According to PBEsol, SrCa2P2 in P-3m1 (remark: without LO-TO splitting) has a highest phonon wavenumber at q = 0 (without LO–TO splitting) of 264 1/cm.
At the optB88-vdW level, cubic calcium metagermanate perovskite (remark: doubtful: the result may have an error that comes from the set-up or the analysis; without LO-TO splitting) shows a highest phonon wavenumber at q = 0 (without LO–TO splitting) of 662 1/cm.
According to r2SCAN, ZrIrZnIn in F-43m (+1% uniaxial strain along [110]) (remark: without LO-TO splitting) has a highest phonon wavenumber at q = 0 (without LO–TO splitting) of 197 1/cm.
According to Stillinger-Weber (force field), Cd4HgS5 in No. 119 (remark: without LO-TO splitting) has a highest phonon wavenumber at q = 0 (without LO–TO splitting) of 381 1/cm.
According to PBEsol, Mg2Cd4TeSSe4 in No. 12 (remark: without LO-TO splitting) has a highest phonon wavenumber at q = 0 (without LO–TO splitting) of 241 1/cm.
According to HISS, TaNi in No. 123 (remark: without LO-TO splitting) has a highest phonon wavenumber at q = 0 (without LO–TO splitting) of 224 1/cm.
At the SevenNet-l3i5 (machine-learned potential) level, Zn3CdSe4 in No. 38 (remark: without LO-TO splitting) shows a highest phonon wavenumber at q = 0 (without LO–TO splitting) of 201 1/cm.
According to PBEsol, Sr2PtSe in No. 123 (remark: without LO-TO splitting) has a highest phonon wavenumber at q = 0 (without LO–TO splitting) of 157 1/cm.
At the HSE06 level, Sr2Cu in No. 139 (remark: without LO-TO splitting) shows a highest phonon wavenumber at q = 0 (without LO–TO splitting) of 108 1/cm.
At the r2SCAN level, tetragonal chalcocite (cuprous sulfide) (remark: without LO-TO splitting) shows a highest phonon wavenumber at q = 0 (without LO–TO splitting) of 324 1/cm.
According to LDA, CaYPt2 in No. 123 (remark: without LO-TO splitting) has a highest phonon wavenumber at q = 0 (without LO–TO splitting) of 250 1/cm.
According to PBEsol, RbGaH4 in F-43m (on the lattice of CsGaH4) (remark: without LO-TO splitting) has a highest phonon wavenumber at q = 0 (without LO–TO splitting) of 1776 1/cm.